Calculated properties

With r²SCAN, we obtain for Mn4GaC2As in No. 187 (pressurized to 3 GPa) a volumetric strain of -2.187 %. With HSE, we obtain for chalcopyrite CuBSe2 (pressurized to 3 GPa) a volumetric strain of -2.941 %. With r²SCAN, we obtain for Co3AsO8 in R-3m (at 20 GPa) a volumetric strain of -12.78 %. With r²SCAN, we obtain for PdNi2Si2 in No. 139 (pressurized to 6 GPa) a volumetric strain of -3.328 %. With r²SCAN, we obtain for CaYB2S6 in R-3 (at 1 GPa) a volumetric strain of -1.996 %. With HSE, we obtain for Ag2PbSiO4 in I-4 (at 16 GPa) a volumetric strain of -12.58 %. With r²SCAN, we obtain for Lu2IrCo in No. 123 (pressurized to 5 GPa) a volumetric strain of -3.582 %. With GGA-PBEsol, we obtain for Ti3Cr2C2N3 in No. 107 (pressurized to 12 GPa) a volumetric strain of -3.960 %. With HSE, we obtain for Mg2Hg3ZnS6 in P3m1 (at 2 GPa) a volumetric strain of -3.046 %. Calculations on Ru6PtNi2 in No. 164 (pressurized to 6 GPa) with r²SCAN yield a volumetric strain of -1.972 %. With GGA-PBEsol, we obtain for Al5SiS4 in No. 87 (pressurized to 4 GPa) a volumetric strain of -4.394 %. With r²SCAN, we obtain for La2BiAs in P4/mmm (at 2 GPa) a volumetric strain of -3.160 %. Calculations on PbGeAs2 in No. 122 (pressurized to 2 GPa) with r²SCAN yield a volumetric strain of -5.029 %. Calculations on TiCoGe in P-62m (at 10 GPa) with r²SCAN yield a volumetric strain of -4.921 %. Calculations on Ru3ZnSi2 in P4/mmm (at 6 GPa) with r²SCAN yield a volumetric strain of -2.330 %. Calculations on KScRu2O6 in No. 123 (pressurized to 12 GPa) with r²SCAN yield a volumetric strain of -5.223 %. With HSE06+D3, we obtain for COSe in No. 160 (pressurized to 4 GPa) a volumetric strain of -28.73 %. Calculations on HfMo6P4 in No. 187 (pressurized to 3 GPa) with r²SCAN yield a volumetric strain of -1.219 %. With HSE, we obtain for Sr4PBiS in No. 107 (pressurized to 2 GPa) a volumetric strain of -5.028 %. Calculations on TaW4Cr4 in No. 139 (pressurized to 6 GPa) with r²SCAN yield a volumetric strain of -2.021 %. Calculations on W2CrSe4Te2 in No. 156 (pressurized to 6 GPa) with r2SCAN+rVV10 yield a volumetric strain of -9.838 %. With r²SCAN, we obtain for MgLa2 in No. 139 (pressurized to 3 GPa) a volumetric strain of -8.780 %. Calculations on CS14 in No. 166 (pressurized to 2 GPa) with HSE06+D3 yield a volumetric strain of -16.60 %. With r2SCAN+D3(BJ), we obtain for TiSn3SSe7 in No. 156 (pressurized to 1 GPa) a volumetric strain of -3.149 %. With GGA-PBEsol, we obtain for SmCoSi in No. 129 (pressurized to 9 GPa) a volumetric strain of -9.656 %. Calculations on ordered RbO4I0.5Br0.5 in No. 119 (pressurized to 2.5 GPa) with HSE yield a volumetric strain of -10.11 %. With HSE, we obtain for scheelite-type yttrium vanadate (pressurized to 3 GPa) a volumetric strain of -1.865 %. With HSE, we obtain for SrTa4O11 in No. 182 (pressurized to 12 GPa) a volumetric strain of -5.756 %. Calculations on NOClF4 in I4cm (at 1 GPa) with HSE06+D3 yield a volumetric strain of -4.220 %. With GGA-PBEsol, we obtain for FeCoPd6 in No. 123 (pressurized to 2.5 GPa) a volumetric strain of -1.192 %. With r²SCAN, we obtain for Hf2Ni3CuAl2 in P3m1 (at 3 GPa) a volumetric strain of -1.778 %. With HSE, we obtain for Zn2HgS2Te in I-4m2 (at 6 GPa) a volumetric strain of -8.093 %.